Computed values

We ran HSE06 hybrid DFT on TiMoPtAl in Pmmm and found that its DOS near EF (about ±0.2 eV) is 0.636 states/eV per atom and its mean Fermi speed is 3.906 10⁵ m/s.
When Sc2HfAlC in P4/mmm is calculated with r2SCAN+SOC, the DOS near EF (about ±0.2 eV) is 0.373 states/eV per atom.
We ran rev-vdW-DF2 on Ca₂CuAl₃ in R3̄m and found that its DOS near EF (about ±0.2 eV) is 0.518 states/eV per atom.
We ran MS-PBEl on V₂GaC in P6₃/mmc (+3% (0001) biaxial strain, out-of-plane dimension fixed) and found that its DOS near EF (about ±0.2 eV) is 0.604 states/eV per atom, its E(ε) − E(0) is 25.59 meV/atom and its mean in-plane stress σ∥ (positive = tensile) is 9.575 GPa.
We ran r2SCAN meta-GGA on ThSi2-type yttrium disilicide in I4₁/amd (+3% (110) biaxial strain, out-of-plane dimension fixed) and found that its DOS near EF (about ±0.2 eV) is 0.401 states/eV per atom, its E(ε) − E(0) is 21.01 meV/atom and its mean in-plane stress σ∥ (positive = tensile) is 5.450 GPa.
We ran DFT (PBEsol) on Pt₄SiGe₃ in Pmm2 (in the unit cell of Sn₄SiGe₃) and found that its DOS near EF (about ±0.2 eV) is 0.924 states/eV per atom.
We ran rev-vdW-DF2 on Nb₆SbAl in Pm3̄ and found that its DOS near EF (about ±0.2 eV) is 1.377 states/eV per atom.
We ran optB86b-vdW on LaTaGe in P4/nmm and found that its DOS near EF (about ±0.2 eV) is 0.730 states/eV per atom.
When ZrCo₂P₂ in P3̄m1 (at 4.5 GPa) is calculated with DFT-LDA, the DOS near EF (about ±0.2 eV) is 0.794 states/eV per atom.
When SrGa2 in P6/mmm (on the lattice of LaGa2) is calculated with OFR2, the DOS near EF (about ±0.2 eV) is 0.519 states/eV per atom and the mean Fermi speed is 4.635 10⁵ m/s.
When Hf₂B₃C in Imm2 (in the unit cell of Y₂B₃C) is calculated with HSE06 hybrid DFT, the DOS near EF (about ±0.2 eV) is 0.288 states/eV per atom.
We ran optB86b-vdW on Sn₂HfTe₆ in C2/m and found that its DOS near EF (about ±0.2 eV) is 0.688 states/eV per atom.